## low-density a-InGaZnO4 (ρ = 5.24 g/cm³), O atom (bonded to 1 In, 1 Ga and 1 Zn; 3.47 Å from the defect) at an O vacancy (charge +2; the missing O was bonded to 2 In and 2 Zn; nearest metals In at 2.0 Å, Zn at 2.2 Å, Zn at 2.3 Å, Ga at 3.4 Å and Ga at 3.8 Å)
r²SCAN results
remark: not checked against measurements; a learned potential made the glass; includes a lasting rearrangement of the glass; without the cell's charged background, about 0.2 eV higher per unit of positive charge; with the core hole its sign may differ
O 1s binding energy shift in the initial-state approximation, relative to the O mean in the pristine film: -0.13 eV
initial-state contribution to the O 1s binding energy shift, referenced to the same atom with no defect present: -0.08 eV